compound & case & theory & remark & (+1/0) charge transition level above the a-InGa3Zn2O8 VBM [eV] & E_CBM(a-InGa3Zn2O8) − ε(+1/0) [eV] & (+1/0) charge transition level above the a-Al2O3 VBM [eV] & E_CBM(a-Al2O3) − ε(+1/0) [eV] \\
\hline
regular O atom (as a self-trapping site) near the interface of amorphous Al2O3 on amorphous InGa3Zn2O8 & 3.8 Å from interface 2 in a-Al2O3, coordinated by 2 Al & HSE06 & one site in one model; the glass itself may hold the carrier; this method missed its lab check & 0.95 & 1.91 & 0.64 & 4.80 \\